First-principles data

pristine W(110), reaction [S]* + Si2Cl6 → Cl* + [S]Si(SiCl3)Cl2* at a full inhibitor layer of butanethiol (bound by BuSH → C4H9* + S* + ½ H2; 2.7 per nm²), surface cell area 1.48 nm²
functional: r²SCAN+rVV10
remark: an unconfirmed saddle
TS bond length of the reacting Si–S pair: 4.27 Å
TS bond length of the reacting Si–Cl pair: 2.49 Å
TS bond length of the reacting Cl–W pair: 2.46 Å